Compound, Space group, Functional, Result
K2S2O8, P-1, r2SCAN meta-GGA, mean Bader charge on potassium atoms 0.91 e; mean Bader charge on sulfur atoms 3.96 e; mean Bader charge on oxygen atoms -1.22 e
cubic Cu4 Gd1 In1, F-43m, r2SCAN meta-GGA, mean Bader charge on gadolinium atoms 1.46 e; mean Bader charge on copper atoms -0.34 e; mean Bader charge on indium atoms -0.11 e
tetragonal Ag1 Hf1 Pd1 Ti1, P4mm, r2SCAN meta-GGA, mean Bader charge on hafnium atoms 0.88 e; mean Bader charge on titanium atoms 0.83 e; mean Bader charge on palladium atoms -1.04 e; mean Bader charge on silver atoms -0.67 e
tetragonal Au1 Fe1 Pd1 Pt1, P4mm, r2SCAN meta-GGA, mean Bader charge on iron atoms 0.86 e; mean Bader charge on palladium atoms -0.29 e; mean Bader charge on platinum atoms -0.49 e; mean Bader charge on gold atoms -0.09 e